TaCs3O4 in Pmmn, No. 59, ISPIN = 1; r2SCAN; density 5.28 g/cm³; cohesive energy 5.10 eV/atom
Pr4N3 in R-3m, No. 166; PBEsol; density 7.06 g/cm³; energy above competing phases -3 meV/atom; states at Fermi level 0.39 per eV per atom
SnNiBr6 in P-31c, No. 163; r2SCAN+rVV10; density 4.83 g/cm³; energy above competing phases -6 meV/atom; cohesive energy 2.87 eV/atom
Sr4Se3 in R-3m; r2SCAN+rVV10; density 4.06 g/cm³; energy above competing phases 45 meV/atom; cohesive energy 4.27 eV/atom; states at Fermi level 0.20 per eV per atom
Ti2ZrGe in I-4, No. 82; r2SCAN; density 5.86 g/cm³; energy above competing phases 137 meV/atom; cohesive energy 5.22 eV/atom; states at Fermi level 0.83 per eV per atom
BaGa(BO3)F2 in P-62c; r2SCAN; density 5.08 g/cm³; energy above competing phases -17 meV/atom; cohesive energy 5.73 eV/atom
Tc2N in P63/mmc; PBEsol; density 10.60 g/cm³; energy above competing phases -42 meV/atom; states at Fermi level 0.48 per eV per atom
ScNi4As2 in P42/mnm; r2SCAN; density 7.75 g/cm³; energy above competing phases -19 meV/atom; cohesive energy 4.66 eV/atom; states at Fermi level 0.63 per eV per atom
MoZn3N4 in Pmn2_1, No. 31; r2SCAN+D4; density 6.02 g/cm³; energy above competing phases -124 meV/atom
In5Tb3S12 in P2_1/m, No. 11; HSE06; density 5.29 g/cm³; energy above competing phases 11 meV/atom; vs expt.: density = 5.4 g/cm³ (monoclinic)
Tb2SrO4 in Pnma, No. 62; r2SCAN; density 7.53 g/cm³; energy above competing phases -6 meV/atom
MoVFeO7 in P-1, No. 2; r2SCAN+U+rVV10; density 3.72 g/cm³; energy above competing phases 15 meV/atom